First-principles data

rhombohedral CoNi3Pd4 (R3m, rhombohedral) was studied in r2SCAN, where its computed band gap equals 0.0 eV.